When diffusion of the pair of substitutional Mn and a vacancy on Al sites along the Σ5 (310)[001] symmetric tilt grain boundary in CsCl-type IrAl is calculated with GGA-PBEsol (remark: not checked against measurements), the E$_{segr}$ vs the same defect in bulk IrAl (<0 = bound) is 0.46 eV.
We ran r2SCAN+rVV10 on one H2 molecule on free-standing graphene with a 16-atom hole (four rings, fused as in pyrene) whose 10 rim atoms are replaced by O (TS geometry for crossing the membrane) and found that its pore widening, taken as the average in-plane shift of the nearest atoms away from the guest is 0.00 Å, its largest atomic shift in the 2D host lattice is 0.00 Å, its membrane deformation energy is 0.00 eV and its M$_{tot}$ (spin) is 0.00 μB.